First-principles data

With r2SCAN+rVV10, we obtain for Cd2Pb2As3P [C2] a shear modulus of elasticity of 22 GPa and a Young's modulus E of 58 GPa. Calculations on nickeline (NiAs) with PBEsol yield a shear modulus of elasticity of 53 GPa and a Young's modulus E of 144 GPa. With r²SCAN, we obtain for Zr3TaZn8 [R3m] a shear modulus of elasticity of 78 GPa and a Young's modulus E of 195 GPa. With r2SCAN+rVV10, we obtain for KCOF3 [P21/c] a shear modulus of elasticity of 10 GPa and a Young's modulus E of 27 GPa. Calculations on BaSnF4 [P4/nmm] with r2SCAN+rVV10 yield a shear modulus of elasticity of 21 GPa and a Young's modulus E of 53 GPa. Calculations on intermetallic Hf₃Pd₃Al₂ [P6₃/mcm, hexagonal] with r²SCAN yield a shear modulus of elasticity of 64 GPa and a Young's modulus E of 169 GPa. Calculations on ZnGeO₃ ilmenite with r²SCAN yield a shear modulus of elasticity of 63 GPa and a Young's modulus E of 169 GPa. With r²SCAN, we obtain for hafnium cobalt silicide (HfCoSi) [Pnma, orthorhombic] a shear modulus of elasticity of 106 GPa and a Young's modulus E of 265 GPa. With r²SCAN, we obtain for Cu2CdSiSe3S [Pmn21] a shear modulus of elasticity of 27 GPa and a Young's modulus E of 71 GPa. Calculations on AgIn₂AsSe₂ [I-4m2, tetragonal] with r2SCAN+rVV10 yield a shear modulus of elasticity of 16 GPa and a Young's modulus E of 44 GPa. Calculations on RuO4 [P-43n] with r2SCAN+rVV10 yield a shear modulus of elasticity of 12 GPa and a Young's modulus E of 29 GPa. With r²SCAN, we obtain for Au₉Si₂O₈(NO₃) [P1, triclinic] a shear modulus of elasticity of 13 GPa and a Young's modulus E of 34 GPa. Calculations on AuTi7(CO3)16 [P-1] with r²SCAN yield a shear modulus of elasticity of 24 GPa and a Young's modulus E of 57 GPa. With r²SCAN, we obtain for iron gallium selenide (FeGa₂Se₄) [I-4, tetragonal] a shear modulus of elasticity of 17 GPa and a Young's modulus E of 46 GPa. Calculations on lithium manganese zirconium chloride (Li₂MnZr₆Cl₁₅) [I4/mmm, tetragonal] with r2SCAN+rVV10 yield a shear modulus of elasticity of 22 GPa and a Young's modulus E of 54 GPa. With r²SCAN, we obtain for Ca₃Al₃SbSi₂O₁₄ [P321, trigonal] a shear modulus of elasticity of 50 GPa and a Young's modulus E of 131 GPa.